Simulation summary

We ran r²SCAN on Si-site As in ZrPdSi [Pnma] (substituted fraction x = 1/8) and found that its lattice constant a is 6.638 Å, its lattice constant b is 3.916 Å, its lattice constant c is 7.622 Å, its mean distance from the doped site to its 9 nearest neighbours is 2.716 Å and its change in volume per atom is 0.604 %.

When a sheet of FeCuO [P4/nmm] (1 layer) is calculated with HISS (remark: not the ground state; doubtful: the cells may be in different spin or electronic states, so their differences needn't come from the stated change), the net moment is 1.34 μB per atom.

We ran MS-B86bl on a (100) film of Na3CrO4 (about 10 Å thick (on the ordered crystal's own axes), with Se for the outermost O) and found that its largest spin moment on one atom is 1.133 μB.

When a neutral Co-on-Fe antisite (next to 8 Fe) in Fe₅Co₂Ni [I4/mmm] (32-atom simulation cell) is calculated with r²SCAN, the density of states within about 0.4 eV of the Fermi level is 0.628 states/eV per atom, the spin polarisation near the Fermi level is -56.14 %, the net spin moment of the cell is 73.61 μB and the largest spin moment on one atom is 2.961 μB.

When Au₇Ag₆ (101̄1) [R3̄m] (thickness t = 13.9 Å) is calculated with HSE06 (remark: doubtful: the k-mesh, or the interpolation on it, may be too coarse), the density of states within about 0.2 eV of the Fermi level is 0.219 states/eV per atom.

When TaWCo3 [Cc] is calculated with mBEEF, the density of states within about 0.4 eV of the Fermi level is 0.779 states/eV per atom.

When a neutral missing Au atom (10-fold site) in Au₅AgSb [P4/mmm] (28-atom simulation cell) is calculated with r²SCAN, the mean outward shift of the defect site's first shell of neighbours is -0.073 Å and the largest shift of a host atom is 0.454 Å.

When InAl2Ga2Sb5 [Imm2] is calculated with r2SCAN+D4 (remark: doubtful: it includes the strain energy of another functional's geometry), the energy of formation is -0.21 eV per atom.